First-principles data

orthorhombic Au6Cu2In (Immm, #71); DFT (PBEsol); bulk modulus B0 154 GPa
CuF3, Br substituting for F in a sheet, 1 in 24; HSE06 hybrid DFT; cell parameter a 5.066 Å; thickness between the outermost atoms 2.829 Å; avg. dopant–NN distance (2 neighbors) 2.450 Å; per-atom area change ΔA/A0 1.963 %
hexagonal Ca5Pb3Zn (P6_3/mcm, #193); r2SCAN meta-GGA; cell parameter a 9.479 Å; length of lattice vector c 6.870 Å; ρ 5.514 g/cc; mean distance to the closest neighbouring atom 3.215 Å; minimum nearest-neighbour distance 3.094 Å
orthorhombic Cl5Cs2IrO (Cmcm, #63), (001)-oriented surface, 17.3-Å-thick slab; HSE06 hybrid DFT; mean distance to the closest neighbouring atom 2.491 Å; vertical distance between the film's topmost and bottommost nuclei 16.36 Å; minimum nearest-neighbour distance 1.762 Å
Ni2Sc2Zn, (010) slab, ~8 Å thick, indexed on the ordered crystal's axes, outermost Ni replaced by Co; optPBE-vdW; E_vac − EF 4.01 eV
monoclinic HfS4Ti (P2_1, #4); SevenNet-l3i5 (machine-learned potential); VRH shear modulus G 37.73 GPa; Hill-averaged Young's modulus 94.91 GPa; Poisson's ratio from the Hill-averaged bulk and shear moduli 0.258; longitudinal wave velocity of the polycrystalline aggregate 4.684 km s⁻¹; S-wave velocity of the polycrystalline material 2.676 km s⁻¹; Debye temperature from elastic constants 334.0 K
tetragonal PtRh2S4 (I4_1/amd, #141), bismuth atom occupying a sulfur lattice site, on 1 of 16 sublattice sites; r2SCAN+SOC (remark: doubtful: it includes the strain energy of another functional's geometry); substitutional energy 1.35 eV
tetragonal CaGe6Mn4 (I-42m, #121); HSEsol; total magnetic moment per atom 0.94 μB/atom
RuRh2Pt (I4/mmm), (100) surface, 3.8 Å film; r2SCAN+SOC; DOS near EF (about ±0.2 eV) 1.766 states/eV per atom
Na2PdNiO4 (P2/m), Cu substituting for Pd, 25% Cu; r2SCAN meta-GGA; spin polarization P close to the Fermi level 37.98 %; maximum site-projected spin moment 1.514 μ_B
trigonal HfPtTe8Zr2 (P3m1, #156), bismuth atom occupying a tellurium lattice site (site 3 of 8), on 1 of 32 sublattice sites; r2SCAN+D3(BJ) (remark: doubtful); DOS near EF (about ±0.4 eV) 0.244 states/eV per atom
NiAsO4 (I41md), (100) surface, 9.3 Å film; HISS; total magnetic moment per atom 0.17 μB/atom